Calculated properties

formula, space group, theory, energy of formation [eV/atom]
WMnP₂, "P6₃/mmc, no. 194", r2SCAN meta-GGA, -0.52
Cs₂MnGaH₆, "P3̄m1, no. 164", r2SCAN meta-GGA, -0.19
KAu, "Fm3̄m, no. 225", rev-vdW-DF2, -0.24
half-Heusler LiMgBi, "F4̄3m, no. 216", HSEsol, -0.54